Within DFT (LDA), a (100)-oriented surface of orthorhombic TaNiGe (tantalum nickel germanide) in #62 (film thickness 9.3 Å) is found to have a density of states N(E) averaged over approximately E_F ± 0.2 eV of 0.917 states/eV per atom.
A (001)-oriented surface of cubic Co4AgSe8 (cobalt silver selenide) in #216 (film thickness 10.0 Å) was studied in DFT-HSE06, where its density of states N(E) averaged over approximately E_F ± 0.2 eV equals 0.347 states/eV per atom.
Within DFT-HSE06, the (110) surface of Ni4ZnAl3 in P4/mmm (8.1 Å film) is found to have a density of states N(E) averaged over approximately E_F ± 0.2 eV of 0.390 states/eV per atom.
Within DFT (LDA), a (110)-oriented surface of tetragonal intermetallic Y2CuGa in #123 (film thickness 12.1 Å) is found to have a density of states N(E) averaged over approximately E_F ± 0.2 eV of 0.852 states/eV per atom.
TiNb2V in F-43m was studied in DFT-r2SCAN (remark: doubtful: the cells may be in different spin or electronic states, so their differences needn't come from the stated change), where its density of states N(E) averaged over approximately E_F ± 0.2 eV equals 1.845 states/eV per atom.
A (100)-oriented surface of tetragonal intermetallic Au2CuIn in #139 (film thickness 8.3 Å) was studied in DFT-PBEsol, where its density of states N(E) averaged over approximately E_F ± 0.2 eV equals 0.340 states/eV per atom.
rhombohedral TaNb2WC4 (tantalum niobium tungsten carbide) in #160 was studied in DFT-HSE06, where its density of states N(E) averaged over approximately E_F ± 0.2 eV equals 0.292 states/eV per atom.
Within vdW-DF2, the (100) surface of V5Ir in Cmmm (8.5 Å film) is found to have a density of states N(E) averaged over approximately E_F ± 0.2 eV of 1.036 states/eV per atom.
Within r²SCAN+SOC, a (110)-oriented surface of tetragonal intermetallic Sc2RuSn in #123 (film thickness 6.8 Å) (remark: doubtful) is found to have a density of states N(E) averaged over approximately E_F ± 0.2 eV of 0.689 states/eV per atom.
Within DFT-PBEsol, the (10-10) surface of NbMo2 in P-3m1 (7.8 Å film) is found to have a density of states N(E) averaged over approximately E_F ± 0.2 eV of 0.907 states/eV per atom.
Within DFT-r2SCAN, the (10-11) surface of Pt2Cu in R-3m (11.6 Å film) is found to have a density of states N(E) averaged over approximately E_F ± 0.2 eV of 1.021 states/eV per atom.
The (10-10) surface of Mg3La3Pd2In in P-62m (13.0 Å film) was studied in DFT-r2SCAN, where its density of states N(E) averaged over approximately E_F ± 0.2 eV equals 0.801 states/eV per atom.
A (11-20)-oriented surface of rhombohedral intermetallic BaNiCu2 in #166 (film thickness 4.2 Å) was studied in r²SCAN+rVV10, where its density of states N(E) averaged over approximately E_F ± 0.2 eV equals 0.674 states/eV per atom.
Within DFT-PBEsol, tetragonal ScZrN2 (scandium zirconium nitride) in #123 is found to have a density of states N(E) averaged over approximately E_F ± 0.2 eV of 0.223 states/eV per atom and a mean Fermi velocity ⟨v_F⟩ of 8.884 10⁵ m/s.
hexagonal Ti2VC (titanium vanadium carbide) in #194 was studied in DFT-r2SCAN, where its density of states N(E) averaged over approximately E_F ± 0.2 eV equals 1.007 states/eV per atom.
Within DFT-PBEsol, hexagonal IrB3 (iridium boride) in #194 is found to have a density of states N(E) averaged over approximately E_F ± 0.2 eV of 0.405 states/eV per atom.
A (100)-oriented surface of tetragonal intermetallic Y2HfGa2 in #127 (film thickness 10.9 Å) was studied in DFT-PBEsol, where its density of states N(E) averaged over approximately E_F ± 0.2 eV equals 1.106 states/eV per atom.
A (110) slab of intermetallic MgSc3In2 (≈8 Å thick, In → Tl substitution at the outermost In sites) was studied in DFT-HSE06, where its density of states N(E) averaged over approximately E_F ± 0.2 eV equals 0.841 states/eV per atom.
Within MS0, the (100) surface of CaPdAuGa2 in P4/nmm (8.4 Å film) (remark: doubtful) is found to have a density of states N(E) averaged over approximately E_F ± 0.2 eV of 0.624 states/eV per atom.
Within r²SCAN+SOC, the (100) surface of V7Pt in I4/mmm (4.2 Å film) is found to have a density of states N(E) averaged over approximately E_F ± 0.2 eV of 1.541 states/eV per atom.
A (110)-oriented surface of tetragonal intermetallic Zr4FeCu3 in #123 (film thickness 11.3 Å) was studied in HSE03, where its density of states N(E) averaged over approximately E_F ± 0.2 eV equals 0.642 states/eV per atom, its spin polarization around the Fermi energy equals -7.52 % and its maximum atom-resolved spin moment equals 2.424 Bohr magnetons.
Within AM05, a (001)-oriented surface of orthorhombic Nb3CN2 in #71 (film thickness 18.8 Å) is found to have a density of states N(E) averaged over approximately E_F ± 0.2 eV of 0.432 states/eV per atom.
tetragonal BaAu2GaGe (barium gold gallium germanide) in #129 was studied in DFT-HSE06, where its density of states N(E) averaged over approximately E_F ± 0.2 eV equals 0.357 states/eV per atom.
A (100)-oriented surface of tetragonal intermetallic Ti2Ga5 in #127 (film thickness 4.5 Å) was studied in DFT-PBEsol, where its density of states N(E) averaged over approximately E_F ± 0.2 eV equals 1.216 states/eV per atom.